DFT results

1. TaMo3S8 (Imm2): GFN1-xTB (tight binding) density of states within about 0.4 eV of the Fermi level 0.380 states/eV per atom
2. ZrCo6Si6 (P6/mmm), +1.12% [1-100]/[0001] shear strain: PBEsol density of states within about 0.4 eV of the Fermi level 0.642 states/eV per atom, energy relative to the unstrained cell 0.586 meV/atom, shear stress 1.433 GPa
3. Y2Co4SiGe (Amm2), AFM, alternating (010) planes: PBEsol density of states within about 0.4 eV of the Fermi level 0.741 states/eV per atom, largest spin moment on one atom 0.286 μB, energy relative to the ferromagnetic start -1.66 meV per Co atom
4. Sc4Mn2Fe2Si3Ge (Pm), +3% biaxial strain in the (010) plane: HSE06 density of states within about 0.4 eV of the Fermi level 0.327 states/eV per atom, spin polarisation near the Fermi level -34.47 %, largest spin moment on one atom 3.968 μB